DFT results

intermetallic TaNbAl₆ in C2/m, monoclinic, +1.2% biaxial strain in the (001) plane by PET-MAD-S 1.6 (machine-learned potential) → strain energy 3.752 meV atom⁻¹, mean biaxial stress (tension positive) 3.062 GPa
AlC2N in P2221 by PBEsol → ΔH_f 0.37 eV/atom